Q: What does r2SCAN meta-GGA give for cesium actinium selenide (CsAcSe₂) in P6₃/mmc?
A: The formation energy from the elements is -2.11 eV per atom.

Q: What does r2SCAN meta-GGA give for Ni6Ag2SnPb11 in Pm?
A: The calculated E_gap is 0.00 eV.

Task: estimate the DFT (PBEsol) result for Sc3HfCo4 in Pmmm (spins alternating (100) planes).
Answer: volumetric mass density 7.778 g/cm3 and nearest-neighbor distance averaged over all atoms 2.643 Å

Task: estimate the mBJ result for lead titanium tin oxide (PbTi₂SnO₆) in Amm2 (under uniaxial strain of -1.5% in the [100] direction).
Answer: calculated E_gap 1.93 eV

Task: estimate the r²SCAN-L result for C₇H₇IN₂Se in P-1 (under an applied pressure of 2 GPa).
Answer: calculated E_gap 2.77 eV

Task: estimate the r2SCAN meta-GGA result for Sn2Pb3Si3 in Amm2 (+1.5% biaxial strain in the (001) plane, other dimensions held).
Answer: strain energy Es 4.361 meV atom⁻¹ and mean biaxial stress (tension positive) 1.452 GPa

Q: What does DFT (PBEsol) give for In₂CrTeO₈ in Cmmm?
A: The total magnetic moment per atom is 0.17 μB per atom.

Task: estimate the MACE-MPA-0 (machine-learned potential) result for sodium lithium yttrium phosphide (NaLi₂YP₂) in P-3m1.
Answer: atomic volume 18.1 Å³/atom

Task: estimate the DFT-LDA result for alpha-molybdenum monoboride (uniaxial ε_[001] = +3%, ε⊥ = 0).
Answer: average DOS within approximately ±0.2 eV of the Fermi level 0.360 states/eV per atom

Q: What does LDA (VWN) give for LaYScAlO₆ in R3 (under uniaxial strain of -1.5% in the [11-20] direction)?
A: The calculated direct gap Eg,dir is 4.281 eV.

Q: What does PBEsol+DMFT give for Hf2TiCrN4 in Cmmm?
A: The largest long-lived d-shell local moment in the paramagnetic state is 2.421 Bohr magnetons and the highest instantaneous on-site magnetic moment of the d electrons is 2.736 Bohr magnetons.

Task: estimate the GAM result for indium tin sulfide (In₂SnS) in I-42d.
Answer: formation energy from the elements -0.09 eV per atom

Q: What does DFT (PBEsol) give for Cs2SrZn2S4 in C2/m?
A: The static k value is 10.0.

Task: estimate the HSE06 hybrid DFT result for Sc₃Sb₂Bi in P6₃/mmc.
Answer: calculated E_gap 0.00 eV

Q: What does HSE06 hybrid DFT give for MnFeIn in Pnma (remark: doubtful: it relaxed to a cell whose proportions differ from the given one's by over 8%)?
A: The calculated E_gap is 0.00 eV.

Q: What does MACE-MPA-0 (machine-learned potential) give for V₃Si₅C₈ in P3m1?
A: The bulk modulus is 180 GPa.